First-principles data

| crystal | symmetry | system | method | result |
|---|---|---|---|---|
| tin oxide (SnO) | Pca21, orthorhombic | - | DFT-r2SCAN | calculated Kane energy of the transition across the least direct gap 0.77 eV; calculated height of the onset of absorption above the band gap 0.54 eV |
| KBa2NbS4F2 | P-1, triclinic | - | r2SCAN+rVV10 | calculated Kane energy of the transition across the least direct gap 0.56 eV |
| Hg3Ge3Si5O17 | P1, triclinic | - | DFT-r2SCAN | calculated Kane energy of the transition across the least direct gap 3.29 eV |
| strontium tin telluride (Sr3SnTe4) | Fmm2, orthorhombic | - | r2SCAN+rVV10 | calculated Kane energy of the transition across the least direct gap 3.15 eV |
| strontium tin telluride (Sr13Sn5Te18) | Cm, monoclinic | gap: HSE06, wavelength: 589, thickness: 500 | r2SCAN+rVV10 | calculated Kane energy of the transition across the least direct gap 1.70 eV |
| Ca4YO4N | I4/mmm, tetragonal | - | r2SCAN+rVV10 | calculated Kane energy of the transition across the least direct gap 2.49 eV |
| BaPdS2 | Cmcm | - | r2SCAN+rVV10 | calculated Kane energy of the transition across the least direct gap 0.00 eV |
| K4SeS | I41/amd | - | DFT-r2SCAN | calculated Kane energy of the transition across the least direct gap 0.17 eV |
| sodium silver antimonide (Na2AgSb) | Cmcm, orthorhombic | - | r2SCAN+rVV10 | calculated Kane energy of the transition across the least direct gap 1.02 eV; calculated height of the onset of absorption above the band gap 0.43 eV |
| AlOI | Pca21, orthorhombic | gap: G0W0, wavelength: 230, thickness: 500 | r2SCAN+rVV10 | calculated Kane energy of the transition across the least direct gap 0.55 eV |
| sodium titanium selenide (Na4TiSe4) | Pnma, orthorhombic | - | r2SCAN+rVV10 | calculated Kane energy of the transition across the least direct gap 0.11 eV |
| Cs2ScInBr6 | Fm-3m | - | r2SCAN+rVV10 | calculated Kane energy of the transition across the least direct gap 0.06 eV |
| Cs2Ag3I7 | Pm | - | r2SCAN+rVV10 | calculated Kane energy of the transition across the least direct gap 0.00 eV |
| GaAsO4 | P21/c, monoclinic | - | r2SCAN+rVV10 | calculated Kane energy of the transition across the least direct gap 0.00 eV |
| CsAuBrCl2 | I4/mmm, tetragonal | - | r2SCAN+rVV10 | calculated Kane energy of the transition across the least direct gap 2.95 eV |
| silver iodide (Ag3I5) | C2, monoclinic | - | r2SCAN+rVV10 | calculated Kane energy of the transition across the least direct gap 1.46 eV |
| SnMoO3F2 | P1, triclinic | - | DFT-r2SCAN | calculated Kane energy of the transition across the least direct gap 0.32 eV |
| BaAlSiH | P3m1, trigonal | - | DFT-r2SCAN | calculated Kane energy of the transition across the least direct gap 1.07 eV; calculated height of the onset of absorption above the band gap 0.43 eV |
| HfGeSb2Te6 | Cm, monoclinic | gap: G0W0, wavelength: 1064, thickness: 500 | r2SCAN+rVV10 | calculated Kane energy of the transition across the least direct gap 0.63 eV |
| potassium gold sulfide (KAuS2) | C2/m, monoclinic | - | r2SCAN+rVV10 | calculated Kane energy of the transition across the least direct gap 0.04 eV |
| ordered W0.5Mo0.5S2 | P-6m2, hexagonal | - | r2SCAN+D4 | calculated Kane energy of the transition across the least direct gap 0.24 eV; calculated height of the onset of absorption above the band gap 0.80 eV |
| ordered In0.5Ga0.5Se | R3m, rhombohedral | gap: HSE06, wavelength: 821, thickness: 500 | DFT-r2SCAN | calculated Kane energy of the transition across the least direct gap 2.19 eV |
| cadmium indium bromide (CdInBr3) | Pm-3m, cubic | gap: HSE06, wavelength: 589, thickness: 500 | DFT-r2SCAN | calculated Kane energy of the transition across the least direct gap 5.33 eV |
| sodium gold antimonide (Na5AuSb2) | R-3m, rhombohedral | - | r2SCAN+rVV10 | calculated Kane energy of the transition across the least direct gap 0.01 eV; calculated height of the onset of absorption above the band gap 0.85 eV |
| Hg3BO3 | R-3c, rhombohedral | - | DFT-r2SCAN | calculated Kane energy of the transition across the least direct gap 0.04 eV |
| InAlAs2 | R3m | - | r2SCAN+rVV10 | calculated Kane energy of the transition across the least direct gap 9.10 eV; calculated height of the onset of absorption above the band gap 0.15 eV |
| ZnC4O4 | I-4 | gap: HSE06, wavelength: 589, thickness: 500 | DFT-r2SCAN | calculated Kane energy of the transition across the least direct gap 0.13 eV |
| CaMg3SiN4 | I41/a, tetragonal | - | DFT-r2SCAN | calculated Kane energy of the transition across the least direct gap 0.00 eV |
| MoSi2P4 | P63/mmc, hexagonal | - | r2SCAN+rVV10 | calculated Kane energy of the transition across the least direct gap 1.95 eV |
| ilmenite-type CuVO3 | R-3, rhombohedral | gap: HSE06, wavelength: 589, thickness: 500 | DFT-r2SCAN | calculated Kane energy of the transition across the least direct gap 0.07 eV |
| ordered GeTe0.5Se0.5 | R3m, rhombohedral | - | DFT-r2SCAN | calculated Kane energy of the transition across the least direct gap 2.16 eV |
| ZrCuSiAs-type LaZnAsO | P4/nmm, tetragonal | - | DFT-r2SCAN | calculated Kane energy of the transition across the least direct gap 0.00 eV; calculated height of the onset of absorption above the band gap 1.23 eV |